DFT results

underdense amorphous InGaZnO4 of density 5.24 g/cm³, O atom (neighbours Ga at 1.82 Å (which has 4 O), Zn at 2.01 Å (4 O), Zn at 2.01 Å (4 O), Zn at 2.09 Å (4 O)), defect-free, quenched sample 4, 1 eV broadening, energy scale calibrated to ZnO's measured peak / r2SCAN with half a core hole (remark: not checked against measurements; a learned potential made the glass) / O K-edge XAS cross section at the maximum of the sole peak: 1.33 Mb
amorphous mixed oxide of indium, gallium and zinc in the atomic proportions 10:1:1, O atom (neighbours Ga at 1.88 Å (which has 4 O), In at 2.09 Å (5 O), In at 2.18 Å (5 O), In at 2.58 Å (6 O); 2.48 Å from the defect) at an O vacancy (charge +2; the missing O was bonded to 3 In; nearest metals In at 2.3 Å, In at 2.3 Å, In at 2.5 Å, In at 3.1 Å and In at 3.2 Å), 1 eV broadening, energy scale calibrated to ZnO's measured peak / r2SCAN with half a core hole (remark: not checked against measurements; a learned potential made the glass) / O K-edge absorption cross section at the 1st of 3 peaks: 0.87 Mb / O K-edge XAS peak cross-section (peak 2 of 3): 1.08 Mb / absolute height of the 3rd of 3 oxygen K-edge absorption peaks: 0.43 Mb
amorphous mixed oxide of indium, gallium and zinc in the atomic proportions 1:1:4, O atom (neighbours Zn at 2.01 Å (which has 4 O), In at 2.10 Å (5 O), Zn at 2.10 Å (5 O), In at 2.17 Å (5 O)), defect-free, quenched sample 3, 1 eV broadening, energy scale calibrated to ZnO's measured peak / r2SCAN with half a core hole (remark: not checked against measurements; a learned potential made the glass) / O K-edge absorption cross section at the 1st of 4 peaks: 0.76 Mb / O K-edge XAS peak cross-section (peak 2 of 4): 0.91 Mb / absolute height of the 3rd of 4 oxygen K-edge absorption peaks: 0.96 Mb / peak absorption cross section σ_peak at the oxygen K edge (4th peak out of 4): 0.53 Mb
amorphous In-Zn oxide (In:Zn = 1:3), O atom (neighbours Zn at 1.93 Å (which has 4 O), Zn at 1.96 Å (4 O), Zn at 2.00 Å (4 O), In at 2.26 Å (6 O)), defect-free, quenched sample 3, 1 eV broadening, energy scale calibrated to ZnO's measured peak / LAK with a full core hole on r2SCAN geometries (remark: not checked against measurements; a learned potential made the glass) / O K-edge absorption cross section at the 1st of 3 peaks: 1.19 Mb / O K-edge XAS peak cross-section (peak 2 of 3): 0.77 Mb / absolute height of the 3rd of 3 oxygen K-edge absorption peaks: 0.63 Mb
amorphous In-Ga-Zn oxide (In:Ga:Zn = 4:2:3), O atom (neighbours Ga at 1.83 Å (which has 4 O), Zn at 1.88 Å (4 O), In at 2.02 Å (5 O)), defect-free, quenched sample 2, 1 eV broadening, energy scale calibrated to ZnO's measured peak / r2SCAN with half a core hole (remark: not checked against measurements; a learned potential made the glass) / O K-edge absorption cross section at the 1st of 4 peaks: 0.59 Mb / O K-edge XAS peak cross-section (peak 2 of 4): 1.20 Mb / absolute height of the 3rd of 4 oxygen K-edge absorption peaks: 1.09 Mb / peak absorption cross section σ_peak at the oxygen K edge (4th peak out of 4): 0.54 Mb
amorphous mixed oxide of indium, gallium and zinc in the atomic proportions 1:3:2, O atom (neighbours Ga at 1.87 Å (which has 4 O), Ga at 1.91 Å (4 O), Zn at 2.04 Å (4 O)), defect-free, quenched sample 2, 1 eV broadening, energy scale calibrated to ZnO's measured peak / r2SCAN with a full core hole (remark: not checked against measurements; a learned potential made the glass) / O K-edge absorption cross section at the 1st of 3 peaks: 1.51 Mb / O K-edge XAS peak cross-section (peak 2 of 3): 0.90 Mb / absolute height of the 3rd of 3 oxygen K-edge absorption peaks: 0.41 Mb
amorphous mixed oxide of indium, gallium and zinc in the atomic proportions 3:1:1, O atom (neighbours Ga at 1.83 Å (which has 4 O), Zn at 1.86 Å (4 O), In at 2.04 Å (5 O); 3.11 Å from the defect) at an O vacancy (charge 0; the missing O was bonded to 1 In and 3 Zn; nearest metals In at 1.2 Å, Zn at 2.0 Å, Zn at 2.4 Å, Zn at 2.8 Å and Zn at 3.3 Å), 1 eV broadening, energy scale calibrated to ZnO's measured peak / r2SCAN with a full core hole (remark: not checked against measurements; a learned potential made the glass) / O K-edge XAS cross section at the maximum of the sole peak: 1.30 Mb
amorphous mixed oxide of indium, gallium and zinc in the atomic proportions 1:3:6, O atom (neighbours Ga at 1.84 Å (which has 4 O), Ga at 1.88 Å (4 O), Zn at 1.98 Å (4 O); 3.63 Å from the defect) at an O vacancy (charge 0; the missing O was bonded to 2 Ga and 1 Zn; nearest metals Ga at 1.3 Å, Ga at 1.3 Å, Zn at 3.0 Å, Zn at 3.0 Å and Zn at 3.5 Å), 1 eV broadening, energy scale calibrated to ZnO's measured peak / r2SCAN with half a core hole (remark: not checked against measurements; a learned potential made the glass; includes a lasting rearrangement of the glass) / O K-edge absorption cross section at the 1st of 2 peaks: 1.41 Mb / O K-edge XAS peak cross-section (peak 2 of 2): 0.53 Mb
In-Zn-O in the amorphous phase (In:Zn at. ratio 1:1), O atom (neighbours Zn at 1.95 Å (which has 4 O), Zn at 2.04 Å (4 O), In at 2.21 Å (5 O), In at 2.23 Å (6 O)), defect-free, quenched sample 3, 1 eV broadening, energy scale calibrated to ZnO's measured peak / LAK with a full core hole on r2SCAN geometries (remark: not checked against measurements; a learned potential made the glass) / O K-edge absorption cross section at the 1st of 4 peaks: 1.03 Mb / O K-edge XAS peak cross-section (peak 2 of 4): 0.83 Mb / absolute height of the 3rd of 4 oxygen K-edge absorption peaks: 0.80 Mb / peak absorption cross section σ_peak at the oxygen K edge (4th peak out of 4): 0.39 Mb
amorphous mixed oxide of indium, gallium and zinc in the atomic proportions 5:1:6, O atom (neighbours In at 2.02 Å (which has 5 O), In at 2.19 Å (6 O), In at 2.20 Å (7 O); 2.93 Å from the defect) at an O vacancy (charge +2; the missing O was bonded to 1 In and 3 Zn; nearest metals Zn at 1.8 Å, Zn at 2.4 Å, Zn at 2.5 Å, Zn at 2.9 Å and In at 3.2 Å), 1 eV broadening, energy scale calibrated to ZnO's measured peak / r2SCAN with a full core hole (remark: not checked against measurements; a learned potential made the glass) / O K-edge absorption cross section at the 1st of 3 peaks: 0.80 Mb / O K-edge XAS peak cross-section (peak 2 of 3): 0.71 Mb / absolute height of the 3rd of 3 oxygen K-edge absorption peaks: 0.46 Mb
In-Ga-O in the amorphous phase (In:Ga at. ratio 3:1), O atom (neighbours Ga at 1.90 Å (which has 5 O), In at 2.10 Å (5 O), In at 2.20 Å (6 O), In at 2.32 Å (6 O)), defect-free, quenched sample 3, 1 eV broadening, energy scale calibrated to ZnO's measured peak / LAK with a full core hole on r2SCAN geometries (remark: not checked against measurements; a learned potential made the glass) / O K-edge absorption cross section at the 1st of 2 peaks: 1.07 Mb / O K-edge XAS peak cross-section (peak 2 of 2): 0.79 Mb
amorphous In-Ga-Zn oxide (In:Ga:Zn = 1:2:1), O atom (neighbours Ga at 1.82 Å (which has 4 O), Zn at 2.01 Å (5 O), In at 2.10 Å (6 O)), defect-free, quenched sample 3, 1 eV broadening, energy scale calibrated to ZnO's measured peak / r2SCAN with half a core hole (remark: not checked against measurements; a learned potential made the glass) / O K-edge absorption cross section at the 1st of 3 peaks: 0.95 Mb / O K-edge XAS peak cross-section (peak 2 of 3): 0.97 Mb / absolute height of the 3rd of 3 oxygen K-edge absorption peaks: 0.87 Mb
In-Ga-O in the amorphous phase (In:Ga at. ratio 1:1), O atom (neighbours Ga at 1.88 Å (which has 5 O), In at 2.14 Å (6 O), In at 2.35 Å (6 O), In at 2.50 Å (6 O)), defect-free, quenched sample 2, rearranged to a lower form, 1 eV broadening, energy scale calibrated to ZnO's measured peak / r2SCAN with a full core hole (remark: not checked against measurements; a learned potential made the glass) / O K-edge absorption cross section at the 1st of 2 peaks: 1.32 Mb / O K-edge XAS peak cross-section (peak 2 of 2): 0.88 Mb
amorphous form of Ga2O3, O atom (neighbours Ga at 1.76 Å (which has 4 O), Ga at 1.80 Å (4 O)), defect-free, quenched sample 3, 1 eV broadening, energy scale calibrated to ZnO's measured peak / r2SCAN with half a core hole (remark: not checked against measurements; a learned potential made the glass) / O K-edge absorption cross section at the 1st of 3 peaks: 1.00 Mb / O K-edge XAS peak cross-section (peak 2 of 3): 0.96 Mb / absolute height of the 3rd of 3 oxygen K-edge absorption peaks: 0.48 Mb
amorphous mixed oxide of indium, gallium and zinc in the atomic proportions 3:1:2, O atom (neighbours Zn at 1.90 Å (which has 4 O), In at 2.15 Å (5 O), In at 2.17 Å (6 O), In at 2.35 Å (6 O)), defect-free, quenched sample 3, 1 eV broadening, energy scale calibrated to ZnO's measured peak / r2SCAN with half a core hole (remark: not checked against measurements; a learned potential made the glass) / O K-edge absorption cross section at the 1st of 2 peaks: 1.32 Mb / O K-edge XAS peak cross-section (peak 2 of 2): 0.97 Mb
amorphous form of In2O3, O atom (neighbours In at 2.12 Å (which has 4 O), In at 2.14 Å (5 O), In at 2.17 Å (6 O)), defect-free, quenched sample 3, 1 eV broadening, energy scale calibrated to ZnO's measured peak / r2SCAN with a full core hole (remark: not checked against measurements; a learned potential made the glass) / O K-edge absorption cross section at the 1st of 4 peaks: 0.86 Mb / O K-edge XAS peak cross-section (peak 2 of 4): 0.82 Mb / absolute height of the 3rd of 4 oxygen K-edge absorption peaks: 0.69 Mb / peak absorption cross section σ_peak at the oxygen K edge (4th peak out of 4): 0.34 Mb
amorphous mixed oxide of indium, gallium and zinc in the atomic proportions 2:1:2, O atom (of a hydroxyl; neighbours Zn at 2.03 Å (which has 5 O), Zn at 2.10 Å (4 O), In at 2.23 Å (5 O); H at 0.976 Å; 0.98 Å from the defect) at interstitial H (charge +1; as a hydroxyl; nearest metals Zn at 2.5 Å, Zn at 2.6 Å, In at 2.8 Å, Zn at 2.9 Å and Zn at 3.0 Å), 1 eV broadening, energy scale calibrated to ZnO's measured peak / r2SCAN with half a core hole (remark: not checked against measurements; a learned potential made the glass) / O K-edge absorption cross section at the 1st of 2 peaks: 1.80 Mb / O K-edge XAS peak cross-section (peak 2 of 2): 0.47 Mb
amorphous mixed oxide of indium, gallium and zinc in the atomic proportions 2:2:1, O atom (neighbours Zn at 1.89 Å (which has 4 O), In at 2.05 Å (5 O), In at 2.07 Å (6 O)), defect-free, quenched sample 2, 1 eV broadening, energy scale calibrated to ZnO's measured peak / r2SCAN with a full core hole (remark: not checked against measurements; a learned potential made the glass) / O K-edge absorption cross section at the 1st of 5 peaks: 0.58 Mb / O K-edge XAS peak cross-section (peak 2 of 5): 0.76 Mb / absolute height of the 3rd of 5 oxygen K-edge absorption peaks: 0.84 Mb / peak absorption cross section σ_peak at the oxygen K edge (4th peak out of 5): 0.76 Mb / peak absorption cross section σ_peak at the oxygen K edge (5th peak out of 5): 0.57 Mb